Simulation summary

- LaZrPd6 (P4/mmm), +1.5% uniaxial strain along [100], other dimensions held: rSCAN density of states within about 0.2 eV of the Fermi level 0.185 states/eV per atom
- La4Al2O (I4/mmm): DFT-r2SCAN density of states within about 0.2 eV of the Fermi level 0.687 states/eV per atom
- In4SSeTe4 (Cm), on the lattice of Sb4SSeTe4: rVV10 density of states within about 0.2 eV of the Fermi level 0.197 states/eV per atom
- Mg2LaWO6 (R3): DFT-r2SCAN density of states within about 0.2 eV of the Fermi level 0.510 states/eV per atom
- Nb3Ir (Pm-3n), +1% uniaxial strain along [111], other dimensions held: DFT-r2SCAN density of states within about 0.2 eV of the Fermi level 0.599 states/eV per atom, energy relative to the unstrained cell 1.495 meV/atom, uniaxial stress, positive in tension 3.389 GPa
- SmNiRuGe2 (I-4m2): PBEsol+U (remark: doubtful: the cell isn't fully relaxed) density of states within about 0.2 eV of the Fermi level 1.008 states/eV per atom, spin polarisation near the Fermi level 46.73 %, largest spin moment on one atom 5.100 μB
- Ni3AuZn (C2/c): DFT-HSE06 density of states within about 0.2 eV of the Fermi level 0.461 states/eV per atom
- Zr2TiWSi4 (Pm), +1.5% biaxial strain in the (001) plane: DFT-r2SCAN density of states within about 0.2 eV of the Fermi level 0.501 states/eV per atom, energy relative to the unstrained cell 6.423 meV/atom, mean in-plane stress, positive in tension 4.236 GPa